With ωB97M-V//ωB97X-D3(BJ), we obtain for gaseous Mo(C2H4)(CO)2⁺ (doublet, cation of: dicarbonyl(ethylene)molybdenum) (remark: a ground state's spin is unsure) an electronic energy difference E(quartet) − E(doublet) of 0.02 eV. Calculations on gaseous NiF(dmap)⁺ (doublet, cation of: (1-dimethylamino-2-propoxo)fluoronickel) with B2GP-PLYP-D3(BJ)//ωB97X-D3(BJ) (remark: spin-contaminated) yield an electronic energy difference E(quartet) − E(doublet) of 0.14 eV.